Simulation summary

At the transition-state theory on rev-vdW-DF2//r²SCAN+rVV10 (no better than guessing on published processes) level, the initial uptake of MoF6 with no inhibitor on bare Mo(110) versus β-Si3N4(0001) with 6.0 Si-H and 6.0 NH per nm² (precursor at 10 Pa) (remark: this method missed its lab check on sticking probabilities; first steps on ideal surfaces, not a film's selectivity; the limits are for a further step that takes 1 s or no time; this approach missed its lab check on selectivity; uptake on H-terminated Si3N4 is rough; uptake on Mo(110) may be too high) shows a lower-bound estimate of lg[R(Mo(110))/R(H-terminated Si<sub>3</sub>N<sub>4</sub>)], T = 250 °C of 9.6, a lower-bound estimate of lg[R(Mo(110))/R(H-terminated Si<sub>3</sub>N<sub>4</sub>)], T = 400 °C of 8.3, a lower-bound estimate of lg[R(Mo(110))/R(H-terminated Si<sub>3</sub>N<sub>4</sub>)], T = 550 °C of 7.5, a maximum estimated log10 of the Mo(110) to H-terminated Si<sub>3</sub>N<sub>4</sub> uptake-rate ratio at 250 °C of 21.0, a maximum estimated log10 of the Mo(110) to H-terminated Si<sub>3</sub>N<sub>4</sub> uptake-rate ratio at 400 °C of 20.1 and a maximum estimated log10 of the Mo(110) to H-terminated Si<sub>3</sub>N<sub>4</sub> uptake-rate ratio at 550 °C of 19.5.